Computed values

According to HSE, Al5P2AsSb2 [I-4m2] (remark: doubtful) has a direction-averaged hole mass m_h (harmonic mean) of 0.291 m_e. According to SCAN+rVV10, YAsO₃ [R3m, #160] (remark: doubtful) has a direction-averaged hole mass m_h (harmonic mean) of 2.287 m_e.